Simulation summary

[r²SCAN+rVV10] Tl2CuIrCl6 (space group R3): mass per unit volume = 6.12 g/cm3, decomposition energy (negative if stable) = 21 meV per atom, cohesive energy (E_coh) = 3.36 eV per atom
[r²SCAN+rVV10] beta-gallium sesquioxide (space group C2/m): mass per unit volume = 5.98 g/cm3, decomposition energy (negative if stable) = -367 meV per atom, cohesive energy (E_coh) = 5.07 eV per atom [measured: density = 5.95 g/cm³ (β), cohesive energy = 4.94 eV per atom (heats of formation)]
[r²SCAN+rVV10] NaRu2P2 (space group I4/mmm): mass per unit volume = 6.24 g/cm3, cohesive energy (E_coh) = 5.01 eV per atom, density of states at the Fermi level = 0.472 per eV per atom
[DFT (r2SCAN)] BaSr3Al8 (space group P4mm): mass per unit volume = 3.15 g/cm3, decomposition energy (negative if stable) = 19 meV per atom, cohesive energy (E_coh) = 3.30 eV per atom, density of states at the Fermi level = 0.20 per eV per atom
[DFT (r2SCAN)] Ni17Ag6Ge3 (space group P-1): mass per unit volume = 9.53 g/cm3, decomposition energy (negative if stable) = 108 meV per atom, cohesive energy (E_coh) = 4.16 eV per atom, density of states at the Fermi level = 0.80 per eV per atom
[DFT (r2SCAN)] Ti4GeN3 (space group P63/mmc): mass per unit volume = 5.73 g/cm3, decomposition energy (negative if stable) = 10 meV per atom, cohesive energy (E_coh) = 6.24 eV per atom, density of states at the Fermi level = 0.45 per eV per atom
[DFT (r2SCAN)] CuScS2 (space group P3m1): mass per unit volume = 3.96 g/cm3, cohesive energy (E_coh) = 4.95 eV per atom
[DFT (r2SCAN)] HgZr2AsTe2 (space group P-3m1): mass per unit volume = 7.01 g/cm3, cohesive energy (E_coh) = 4.18 eV per atom, density of states at the Fermi level = 0.29 per eV per atom